Calculated properties

NO adsorbate on Mo(110) precovered with ethylcyclopentadienyl at an areal density of 2.3 nm⁻², slab cell with a surface area of 1.75 nm²
functional: rev-vdW-DF2
shortest bond from adsorbate N to surface Mo: 2.02 Å
shortest bond from adsorbate O to surface Mo: 2.08 Å
N-O bond length within the adsorbate: 1.39 Å